At the HSEsol level, a sheet of SnGeS2Se2 shows an ionization energy of 6.46 eV.